DFT results

initially bare amorphous HfO2, with O replaced by 2 F at 2.5 per nm², recoil ejection of HfF from the surface, single trajectory, 17.18 eV kick to the whole HfF group along the outward normal (2 Hf-O and 2 Hf-F surface bonds, Hf 1.83 Å below the topmost atom), 1.19 nm² cell at 0 K, fragment taken as the kicked atoms with the ligands they carried, less any lost on the way
functional: r²SCAN molecular dynamics
remark: a learned potential made the glass
kinetic energy of the departing fragment along the normal (at 144.86 fs): 3.25 eV
kinetic energy of the departing fragment along the normal (at 177.14 fs): 2.16 eV

originally bare β-Si3N4(10-10) where 2 N were replaced by 3 O at 3.0 per nm², recoil ejection of SiO from the surface, 13.9 eV recoil along the outward surface normal applied to SiO as a unit, bridging ligands included, 2 Si-N, 1 Si-O and 1 O-Si surface bonds, Si 0.88 Å beneath the topmost atom, 1.32 nm² supercell, T = 0 K, single MD trajectory, fragment taken as the kicked atoms with any ligands carried along, less any that detached
functional: r²SCAN molecular dynamics
kinetic energy of the departing fragment along the normal (at 118.66 fs): 0.97 eV